Calculated properties

formula & case & functional & remark & result \\
\hline
amorphous SiO₂ with 4.1×10¹⁴ OH/cm² & reaction O-[C3H9Si]* + MoO2Br2 → O-MoO2Br* + [C3H9Si]Br at a full inhibitor layer of (dimethylamino)trimethylsilane (bound by SiMe3(NMe2) + H* → SiC3H9* + C2H7N; 2.8 per nm²), less one molecule per cell,, simulation cell cross-section 1.45 nm² & rev-vdW-DF2//r2SCAN+rVV10 & not checked against measurements; one patch of a glass that a learned potential made; the slab has a lower form & E_TS relative to the separated reactants 1.28 eV; E_a from the adsorbed state 1.76 eV; adsorbed-product state energy with respect to the isolated reactants -0.02 eV; reaction energy to the fully separated products, referenced to the separated reactants 0.47 eV \\
clean (0001) facet of Ru & reaction [C6H13S]* + Hf(NMe2)4 → NMe2* + [C6H13S]Hf(NMe2)3 (Hf(NMe2)4 = tetrakis(dimethylamido)hafnium) at a full inhibitor layer of hexanethiol (bound by HexSH → C6H13S* + ½ H2; 5.7 per nm²), simulation cell cross-section 1.57 nm² & rev-vdW-DF2//r2SCAN+rVV10 & not checked against measurements; from a constrained structure, not a true saddle & E_TS relative to the separated reactants 7.47 eV; E_a from the adsorbed state 7.88 eV \\
OSG network (SiCOH) of composition Si₂₇C₁₈O₄₅H₅₄ with 1.5 silicon atoms per CH3 group & reaction Si-CH3 + H2O → Si-OH + CH4 of one molecule with one Si-CH3 bond, lowest identified by screening such bonds & PBE0-D3(BJ) on r2SCAN+rVV10 geometries & barely checked against measurements; the glass is a bond-switching model; probably about 0.2 eV too low, to judge by coupled cluster on molecules & transition-state energy relative to the gas-phase molecule and pristine glass 1.69 eV \\
a-Al₂O₃ & reaction Al-O + HF → Al-F + H-O of one molecule with one Al-O bond, lowest identified by screening such bonds & PBE0-D3(BJ) on r2SCAN+rVV10 geometries & barely checked against measurements; a learned potential made the glass; probably about 0.2 eV too low, to judge by coupled cluster on molecules; the search is unsure in glasses with a metal; the molecule may have easier ways to react & transition-state energy relative to the gas-phase molecule and pristine glass -0.42 eV \\
amorphous Si₃N₄ surface with 4.3 NH₂ nm⁻² and 4.3 NH nm⁻² & reaction Mo(NMe2)4 → MoC8H24N4* (in which the surface's N-Si bond parts; Mo(NMe2)4 = tetrakis(dimethylamido)molybdenum), simulation cell cross-section 1.16 nm² & r2SCAN+rVV10 & this method missed its lab check on barriers; a structure isn't fully relaxed; its edge-sharing tetrahedra may be unusually reactive; one patch of a glass that a learned potential made; the slab has a lower form & E_TS relative to the separated reactants 0.61 eV \\
bare W(110) & reaction HfCp(NMe2)3 → C11H22HfN3* + H* (by C-H scission; HfCp(NMe2)3 = (cyclopentadienyl)tris(dimethylamido)hafnium) at a full inhibitor layer of octylphosphonic acid (bound by OctPO3H2 → PC8H18O3* + ½ H2; 5.4 per nm²), less one molecule per cell,, 1.48 nm² cell & r2SCAN+rVV10 & not checked against measurements; a surface atom is drawn up, over an unknown barrier; from a constrained structure, not a true saddle; the reference layer relaxed to a lower form & E_TS relative to the separated reactants 7.95 eV; E_a from the adsorbed state 8.63 eV; transition-state energy difference between the inhibited and uninhibited surfaces (inhibited − uninhibited, each at its best site) 11.16 eV \\
amorphous HfO₂ with 6.7×10¹⁴ OH/cm² & reaction [C4H10O3P]* + Ru(tmm)(CO)3 → [C4H10O3P]Ru(tmm)(CO)2* + CO (Ru(tmm)(CO)3 = tricarbonyl(trimethylenemethane)ruthenium) at a full inhibitor layer of butylphosphonic acid (bound by BuPO3H2 + OH* → PC4H10O3* + H2O; 3.3 per nm²), less one molecule per cell,, simulation cell cross-section 1.19 nm² & ωB97M-V//r2SCAN+rVV10 & not checked against measurements; an unconfirmed saddle; one patch of a glass that a learned potential made & E_TS relative to the separated reactants 0.83 eV; E_a from the adsorbed state 1.59 eV \\
bare TiN(100) & reaction [C5H7O2]* + Hf(NMe2)4 → NMe2* + [C5H7O2]Hf(NMe2)3* (Hf(NMe2)4 = tetrakis(dimethylamido)hafnium) at a full inhibitor layer of acetylacetone (enol) (bound by Hacac → C5H7O2* + ½ H2; 3.4 per nm²), less one molecule per cell,, 1.78 nm² cell & rev-vdW-DF2//r2SCAN+rVV10 & not checked against measurements & E_TS relative to the separated reactants 1.30 eV; E_a from the adsorbed state 1.82 eV \\